Computed values

Compound	System	Functional	Remark	Thermochemical threshold energy at 0 K [eV]
gas-phase DEA reaction e⁻ + MnI → Mn + I⁻	-	PBE0-D3(BJ)//ωB97X-D3(BJ)	not checked against measurements	-0.45
the gas-phase dissociative electron attachment e⁻ + MoO2Cl(NMe2) → MoO2(NMe2)⁻ + Cl	-	r2SCAN-D4//ωB97X-D3(BJ)	not checked against measurements	3.16
gas-phase dissociative ionization e⁻ + Ru(allyl)I(CO) → Ru(allyl)(CO) + I⁺ + 2 e⁻	-	B2GP-PLYP-D3(BJ)//ωB97X-D3(BJ)	not checked against measurements; includes a large, rough spin-orbit shift	13.40
the gas-phase ion-pair formation e⁻ + BCl3(SMe2) → BCl3⁻ + Me2S⁺ + e⁻	-	ωB97M-V//ωB97X-D3(BJ)	not checked against measurements	8.81
gas-phase dissociative ionization e⁻ + Ru(CO)(CNMe) → Ru(CNMe) + CO⁺ + 2 e⁻	CNMe: methyl isocyanide	CCSD(T)//ωB97X-D3(BJ)	not checked against measurements; some of this molecule's thresholds have a large triples correction; a ground state's spin is unsure	16.14
gas-phase electron-impact dissociative ionization e + CF3CH2CH3 → CH3CHCF3⁺ + H + 2e	parent molecule: 1,1,1-trifluoropropane	r2SCAN-D4//ωB97X-D3(BJ)	-	13.03
the gas-phase dissociative electron attachment e⁻ + OsOF4 → OsF4⁻ + O	-	B2GP-PLYP-D3(BJ)//ωB97X-D3(BJ)	not checked against measurements	1.07
the gas-phase dissociative ionization e⁻ + TeOF → TeF⁺ + O + 2 e⁻	-	ωB97M-V//ωB97X-D3(BJ)	not checked against measurements	12.94
appearance of F⁺ from gaseous ZrF3(NH2) under electron impact (co-products: ZrF2(NH2) + 2 e⁻)	-	r2SCAN-D4//ωB97X-D3(BJ)	not checked against measurements	24.16
the gas-phase dissociative electron attachment e⁻ + borazine → H5B3N3⁻ (SMILES [B]1NBNBN1) + H	-	B2GP-PLYP-D3(BJ)//ωB97X-D3(BJ)	not checked against measurements	4.39
gas-phase dissociative ionization e⁻ + GeMe3F → GeMe3 + F⁺ + 2 e⁻	-	CCSD(T)//ωB97X-D3(BJ)	not checked against measurements	23.16
gas-phase electron-impact dissociative ionization YCl + e⁻ → Y⁺ + Cl + 2e⁻	-	PBE0-D3(BJ)//ωB97X-D3(BJ)	not checked against measurements; a ground state's spin is unsure	11.37